DFT results

At the DFT (r2SCAN) level, an O atom (bonded to 1 In and 2 Ga; 3.39 Å from the defect) at an O vacancy holding two H (charge +2; as one H on metal and a hydroxyl; the missing O was bonded to 1 In and 2 Ga; nearest metals Ga at 1.6 Å, In at 2.1 Å, Ga at 2.7 Å, Ga at 3.0 Å and In at 3.2 Å) in amorphous In-Ga oxide (In:Ga = 1:1) (remark: such values missed their lab check; a learned potential made the glass) shows an electric quadrupole coupling constant C_Q of the O-17 nucleus of 5.67 MHz and an electric-field-gradient (EFG) asymmetry η of 0.18.
According to rev-vdW-DF2//r2SCAN+rVV10, Ga(acac)3 adsorbed on α-cristobalite SiO2(101) with 4.9 single silanols per nm² (molecular adsorption, coverage 0.61 nm⁻²) (remark: the same calculation in r2SCAN+rVV10 missed its lab check) has an adsorption energy (negative if bound) of -1.25 eV.
At the transition-state theory on optB88-vdW//r2SCAN+rVV10 level, the reaction C6H6N* + H* → aniline at a full inhibitor layer of aniline (bound by aniline + OH* → C6H6N* + H2O; 4.2 per nm²) on amorphous HfO2 with 6.7 OH per nm² (1.19 nm² cell) (remark: r2SCAN+rVV10 missed its lab check on layers' densities and losses; one patch of a glass that a learned potential made; other bonds change too; with estimated vibrations) shows an Arrhenius desorption energy E_des of the gaseous product, T = 250 °C of 1.43 eV and a log10 k_des (k_des in s⁻¹) for the gaseous product at 250 °C of 4.2.
According to HSE06 on r2SCAN geometries, an In atom (bonded to 5 O; to 6 O without the defect; 2.65 Å from the defect) at an O vacancy holding one H (charge -1; as H on metal; the missing O was bonded to 2 In and 2 Zn; nearest metals Zn at 1.7 Å, Zn at 1.9 Å, In at 2.7 Å, In at 2.7 Å and Ga at 3.2 Å) in amorphous phase of InGaZnO4 (270 K/ps quench) (remark: such values missed their lab check, which had only other elements; a learned potential made the glass; metals trap two of the electrons, and in HSE06 such forms are almost never as stable as charge +1; includes a lasting rearrangement of the glass) has a ¹¹⁵In C_Q of 355 MHz.
According to DFT (r2SCAN), an O atom (bonded to 4 Ga; 3.18 Å from the defect) at interstitial H (charge -1; as H on metal; nearest metals Ga at 1.6 Å, Ga at 2.8 Å, Ga at 2.9 Å, Ga at 3.0 Å and Ga at 3.2 Å) in amorphous Ga2O3 (remark: such values missed their lab check; a learned potential made the glass; usually not the lowest form at this charge) has an electric quadrupole coupling constant C_Q of the O-17 nucleus of -2.45 MHz and an electric-field-gradient (EFG) asymmetry η of 0.85.
At the r2SCAN + defect scattering theory level, a tantalum dopant on an aluminum site (Ta_Al) in scandium trialuminide (Al3Sc) (Pm-3m) (remark: not checked against measurements) shows a Δρ0/c in the dilute limit of 25.4 μΩ cm per at.%.
According to DFT (r2SCAN), polar orthorhombic (Pca21) ZrO2 with Sn on 3.12% of the cation sites (stress-free, one quasi-random Zr31SnO64 cell, uniform polarization reversal with the polar and spacer layers swapping roles) (remark: the same calculation in r2SCAN+rVV10 missed its lab check; another path to the same state is lower; real films switch at far lower fields) has an intrinsic coercive field from max. dE/dP along the path, forward switching of 12.1 MV/cm and an Ec (intrinsic, max. path slope, backward) of 12.2 MV/cm.
According to hybrid DFT (HSE06), Cu on W's site in free-standing monolayer 2H-WS2 (remark: the spin is unsure; such sites, shapes and spins missed their lab check) has a net magnetic moment from spin at q = 0 of 1 μ_B and a net magnetic moment from spin at q = -1 of 4 μ_B.